MACE-MPA-0 (machine-learned potential) run on trigonal Mg3CdO4 in #156 finished: C44 = 32.03 GPa